First-principles data

amorphous InGaZnO4 with a low mass density of 5.53 g cm⁻³, In atom (with a share of the trapped electrons; neighbours O at 2.12, 2.21, 2.24 and 2.42 Å; nearest metal In at 2.77 Å; 4.03 Å from the defect) at interstitial H (charge -1; as a hydroxyl; nearest metals Zn at 2.4 Å, Zn at 2.4 Å, Ga at 2.5 Å, In at 2.9 Å and Ga at 2.9 Å) by r2SCAN ΔSCF (remark: not checked against measurements; a learned potential made the glass; metals trap two of the electrons, and in HSE06 such forms are almost never as stable as charge +1; includes a lasting rearrangement of the glass; without the cell's charged background, about 0.2 eV higher per unit of positive charge) → In 3d chemical shift in binding energy, referenced to the average of all In sites in the defect-free film -0.24 eV